Computed values

Q: What does an independent-particle absorption spectrum (r2SCAN+rVV10, shifted to HSE06's gap) give for Cs2PdCl4 (P4/mmm)?
A: The birefringence value (Δn) at λ = 589 nm is 0.173, the index of refraction n for 589 nm light is 1.72 and the theoretical blueshift of the optical absorption onset from the electronic band gap is 1.16 eV.
Measurements on Cs2PdCl4 (phase not stated) find a refractive index of 1.556 (least principal value).

Task: estimate the an independent-particle absorption spectrum (r2SCAN, shifted to HSE06's gap) result for orthorhombic potassium cadmium trifluoride.
Answer: birefringence value (Δn) at λ = 589 nm 0.001, index of refraction n for 589 nm light 1.49 and theoretical blueshift of the optical absorption onset from the electronic band gap 1.46 eV
Measurements on it find a refractive index of 1.46 (at 589 nm).

Task: estimate the an independent-particle absorption spectrum (r2SCAN, shifted to HSE06's gap) result for NbSbO4 (Pnna).
Answer: birefringence value (Δn) at λ = 589 nm 0.065, index of refraction n for 589 nm light 2.39 and theoretical blueshift of the optical absorption onset from the electronic band gap 0.25 eV
As measured, NbSbO4 (stibiocolumbite, Pna21) has a refractive index of 2.42 (at 589 nm, least principal value).

Task: estimate the an independent-particle absorption spectrum (r2SCAN+rVV10, shifted to HSE06's gap) result for ScCl2F (Immm).
Answer: birefringence value (Δn) at λ = 589 nm 0.242, index of refraction n for 589 nm light 1.80 and theoretical blueshift of the optical absorption onset from the electronic band gap 0.23 eV

Task: estimate the an independent-particle absorption spectrum (r2SCAN+rVV10, shifted to HSE06's gap) result for Cu2ZrCl6 (Cm).
Answer: birefringence value (Δn) at λ = 589 nm 0.246, index of refraction n for 589 nm light 2.12 and theoretical blueshift of the optical absorption onset from the electronic band gap 0.15 eV

Q: What does an independent-particle absorption spectrum (r2SCAN, shifted to HSE06's gap) give for boron disulfide (BS2) (Cm)?
A: The birefringence value (Δn) at λ = 589 nm is 0.756, the index of refraction n for 589 nm light is 2.12 and the theoretical blueshift of the optical absorption onset from the electronic band gap is 0.73 eV.

Q: What does an independent-particle absorption spectrum (r2SCAN, shifted to HSE06's gap) give for Ba2Cu2HgO4 (C2/m)?
A: The birefringence value (Δn) at λ = 589 nm is 0.115, the index of refraction n for 589 nm light is 2.17 and the theoretical blueshift of the optical absorption onset from the electronic band gap is 0.11 eV.

Task: estimate the an independent-particle absorption spectrum (r2SCAN+rVV10, shifted to HSE06's gap) result for SrInCl3 (Cmc2_1).
Answer: birefringence value (Δn) at λ = 589 nm 0.019, index of refraction n for 589 nm light 1.94 and theoretical blueshift of the optical absorption onset from the electronic band gap 0.38 eV

Q: What does an independent-particle absorption spectrum (r2SCAN, shifted to HSE06's gap) give for GeCN2 (P2/c)?
A: The birefringence value (Δn) at λ = 589 nm is 0.962, the index of refraction n for 589 nm light is 2.22 and the theoretical blueshift of the optical absorption onset from the electronic band gap is 0.36 eV.

Task: estimate the an independent-particle absorption spectrum (r2SCAN+rVV10, shifted to HSE06's gap) result for beta-BaCu2S2.
Answer: birefringence value (Δn) at λ = 589 nm 0.391, index of refraction n for 589 nm light 2.88 and theoretical blueshift of the optical absorption onset from the electronic band gap 0.00 eV

Task: estimate the an independent-particle absorption spectrum (r2SCAN+rVV10, shifted to HSE06's gap) result for SrCuSeF (P4/nmm).
Answer: birefringence value (Δn) at λ = 589 nm 0.193, index of refraction n for 589 nm light 2.44 and theoretical blueshift of the optical absorption onset from the electronic band gap 0.05 eV

Task: estimate the an independent-particle absorption spectrum (r2SCAN, shifted to HSE06's gap) result for AgMoO2(AsO4) (P2_1/c).
Answer: birefringence value (Δn) at λ = 589 nm 0.235, index of refraction n for 589 nm light 2.18 and theoretical blueshift of the optical absorption onset from the electronic band gap 0.08 eV

Task: estimate the an independent-particle absorption spectrum (r2SCAN, shifted to HSE06's gap) result for CaAsS3 (P21/c).
Answer: birefringence value (Δn) at λ = 589 nm 0.069, index of refraction n for 589 nm light 2.53 and theoretical blueshift of the optical absorption onset from the electronic band gap 0.13 eV

Q: What does an independent-particle absorption spectrum (r2SCAN+rVV10, shifted to HSE06's gap) give for K2HgSnTe4 (I-42m)?
A: The birefringence value (Δn) at λ = 589 nm is 1.130, the index of refraction n for 589 nm light is 3.60 and the theoretical blueshift of the optical absorption onset from the electronic band gap is 0.51 eV.

Q: What does an independent-particle absorption spectrum (r2SCAN, shifted to HSE06's gap) give for Hg2Sb4O5Br4 (C2/c)?
A: The birefringence value (Δn) at λ = 589 nm is 0.371, the index of refraction n for 589 nm light is 2.31 and the theoretical blueshift of the optical absorption onset from the electronic band gap is 0.27 eV.

Task: estimate the an independent-particle absorption spectrum (r2SCAN, shifted to HSE06's gap) result for RbInClF3 (Cmcm).
Answer: birefringence value (Δn) at λ = 589 nm 0.099, index of refraction n for 589 nm light 1.54 and theoretical blueshift of the optical absorption onset from the electronic band gap 0.42 eV